DFT results

With r²SCAN shifted to the HSE06 gap + SOC, we obtain for tetragonal UFr2S4 in No. 139 a refractive index in the long-wavelength limit of 2.65, an electronic dielectric constant of 7.04, an index of refraction at 589 nm of 2.64, a long-wavelength birefringence of 0.345, an optical birefringence at 589 nm of 0.325 and an optical absorption edge at 1 μm⁻¹ (direct transitions only) of 1.02 eV. With r²SCAN+rVV10 shifted to the HSE06 gap, we obtain for Li2Tl2NpTe4 in C2/m a refractive index in the long-wavelength limit of 3.05, an electronic dielectric constant of 9.30, an index of refraction at 589 nm of 3.06, a long-wavelength birefringence of 0.136, an optical birefringence at 589 nm of 0.269 and an optical absorption edge at 1 μm⁻¹ (direct transitions only) of 1.51 eV.